[r²SCAN] amorphous Ga2O3, O atom (bonded to 3 Ga; 2.89 Å from the defect) at an O vacancy (charge +2; the missing O was bonded to 3 Ga; nearest metals Ga at 2.3 Å, Ga at 2.3 Å, Ga at 2.5 Å, Ga at 3.1 Å and Ga at 3.1 Å) (remark: such values missed their lab check; a learned potential made the glass): C_Q(¹⁷O) = 5.73 MHz, electric-field-gradient (EFG) asymmetry η = 0.51
[HSE06 ΔSCF on r²SCAN+rVV10 geometries] H:Si0.5Ge0.5(100)-(2×1) with both atoms of every dimer singly H-terminated, surface Ge atom (bonded to H and 2 Ge, and to Ga of the adsorbate; 0.1 Å above the adsorbate-free surface's top heavy atom) beside reacted GaCl3 (inserted into a surface Ge-Si bond), coverage = 0.82/nm2 (remark: its lab check passed, but had no case like this; one random arrangement of the alloy; a 3p hole stands in for the 3d one; other products may be lower): binding energy Eb of the germanium 3d5/2 level with respect to the vacuum level of the surface without adsorbates (calibrated to one measured line) = 33.84 eV, Ge 3d5/2 BE shift from the substrate signal = 0.15 eV